Computed values

When a short-circuited TiN(111)/Hf$_{0.5}$Zr$_{0.5}$O$_{2}$(001)/TiN(111) capacitor with a polar Pca2_1 film and N-terminated electrodes (6 cation planes thick, ordered alloy, rock-salt TiN strained to fit the film, abrupt single-domain model, polarization counted from cubic fluorite, at the interface that the polarization points toward) is calculated with r2SCAN+rVV10 (remark: not checked against measurements; an electrode reconstructed; the film reconstructed here), the number of contacts per unit area between film Zr and electrode N atoms is 7.6 per nm², the smallest interatomic separation between film-side Zr and electrode-side N is 2.28 Å, the avg. contact length, film Zr to electrode N is 2.56 Å, the number of contacts per unit area between film Zr and electrode Ti atoms is 11.4 per nm², the smallest interatomic separation between film-side Zr and electrode-side Ti is 3.13 Å and the avg. contact length, film Zr to electrode Ti is 3.49 Å.